Task: estimate the DD-RSH-CAM with spin-orbit coupling result for LiZnP [F-43m].
Answer: calculated DD-RSH-CAM minimum direct gap minus fundamental gap 0.79 eV

Task: estimate the DFT-r2SCAN result for monoclinic Ca<sub>3</sub>Ag<sub>4</sub>Au<sub>3</sub> [#11].
Answer: volume 21.9 A^3/atom

Task: estimate the r2SCAN+rVV10 result for monoclinic Hf<sub>3</sub>P<sub>2</sub>S<sub>3</sub> [#12].
Answer: ρ 7.19 g/cc, decomposition energy ΔE<sub>d</sub> (compound minus competing phases) 189 meV per atom, cohesive energy 5.95 eV/atom and density of states at the Fermi level 0.28 per eV per atom

Q: What does DFT-HSE06 give for orthorhombic TlBaF<sub>5</sub> [#31]?
A: The calculated band gap is 4.38 eV.

Task: estimate the r2SCAN+rVV10 result for orthorhombic Ru<sub>3</sub>P<sub>4</sub> [#62].
Answer: ρ 6.99 g/cc, decomposition energy ΔE<sub>d</sub> (compound minus competing phases) 107 meV per atom, cohesive energy 5.45 eV/atom and density of states at the Fermi level 0.30 per eV per atom

Task: estimate the DFT-r2SCAN result for monoclinic AuGe<sub>2</sub>BO<sub>6</sub> [#5].
Answer: formation energy from the elements -1.62 eV/atom

Task: estimate the DFT-r2SCAN result for Zn3PoO6 [R3].
Answer: volume 11.3 A^3/atom

Q: What does DFT-r2SCAN give for VCoB8 [P21/c]?
A: The site magnetic moment (max.) is 0.85 Bohr magnetons, the spontaneous magnetization is 0.15 T, the magnitude of the spin polarization at the Fermi level is 20 % and the ferromagnetic stabilization energy relative to the lowest competing magnetic order is 11 meV per magnetic atom.